{"compound": "amorphous Al38Si31B16Mg15 oxynitride with 30% N", "method": "DFT (r2SCAN)", "remark": "a learned potential made the glass", "ε_s": 7.53}